Crystal, Space group, Case, Theory, Remark, Result, expt.
Sr2Cd2In6O12Te, "Fmm2, No. 42", -, r²SCAN+D3(BJ)-ATM, doubtful: it includes the strain energy of another functional's geometry, ΔHf -1.70 eV per atom, -
Fe5Ni, P4/mmm, +3% uniaxial strain along [001], rev-vdW-DF2, not the ground state, theoretical band-gap energy 0.00 eV, -
Lu3Y2GaN6, P-6m2, -, GAM, doubtful, ⟨ε∞⟩ 6.825; n∞ (orientational average) 2.612, -
ordered Cd0.8Hg0.2S0.2Se0.8, "R3m, No. 160", "(0001) biaxial strain, ε∥ = +1.6%, ε⊥ = 0", PET-MAD-S 1.6 (machine-learned potential), -, E_strain 4.961 meV atom⁻¹; average of the two in-plane principal stresses (tension taken as positive) 1.706 GPa, -
AgAlSe2, "P3m1, No. 156", in the AgAlS2 lattice, r²SCAN+D3(BJ), without LO-TO splitting, ω_max(Γ) 437 cm⁻¹, -
SrTiPt2Ga, "I-4m2, No. 119", -, GGA-PBEsol, -, volume per atom 19.7 Å^3/atom, -
Sb2S2Se, "R-3m, No. 166", -, rVV10, -, shear modulus (VRH average) 22.82 GPa; VRH Young's modulus 57.28 GPa; C11 89.02 GPa; C12 29.56 GPa; C13 23.19 GPa, -
LaBS3, C2/m, -, r2SCAN meta-GGA, -, softest optical mode frequency at q = 0 (negative if unstable) 72.12 cm⁻¹; ⟨ε∞⟩ 6.825; n∞ (orientational average) 2.612, -
Pb4SnSe2Te3, R3m, -, r2SCAN meta-GGA, -, cell parameter a 4.497 Å; lattice constant c 55.04 Å; crystal density 7.692 g/cm3; ⟨dNN⟩ 3.150 Å, -
MnFeSe2, P-4m2, -, HSE06 hybrid DFT, doubtful: it includes the strain energy of another functional's geometry, ΔHf -0.21 eV per atom, -
cubic diamond (C), -, -, GGA-PBEsol, -, theoretical band-gap energy 4.06 eV, band gap 5.47 eV (diamond II)
CsRb3S2, P-4m2, -, r²SCAN-L, -, volume per atom 39.9 Å^3/atom, -
RuTe5, "Cmmm, No. 65", 1.5 GPa, rVV10, without LO-TO splitting, ω_max(Γ) 178 cm⁻¹, -
Na2HgSiSe4, "I-42m, No. 121", -, r2SCAN meta-GGA, -, volume per atom 28.2 Å^3/atom, -
TiAl, "Fd-3m, No. 227", -, HSE12, -, magnetization M 0.95 Bohr magnetons per atom, -
Ba2La2O5, "C2/m, No. 12", -, GGA-PBEsol, -, shear sound speed (polycrystalline) 2.332 km/s; Debye temperature from elastic wave velocities 291.6 K, -